wurtzite-derived Mg2PN3 (+2% biaxial strain in the (100) plane) was studied in PET-MAD-S 1.6 (machine-learned potential), where its ΔE vs. the undeformed cell equals 7.657 meV per atom and its half-trace of the in-plane stress tensor (compression negative) equals 5.669 GPa. Within GW (G0W0 from HSE06), Cu2BiAlOSe3 (P1) is found to have a calculated band gap Eg of 1.0 eV.